First-principles data

With SevenNet-l3i5 (machine-learned potential), we obtain for TiInF6 in R-3, rhombohedral (remark: doubtful: it relaxed to a cell whose proportions differ from the given one's by over 8%) a formation energy of -3.0 eV per atom. Calculations on AlPSnS in P3m1 with HLE16 yield a mean electron effective mass of 0.32 electron masses.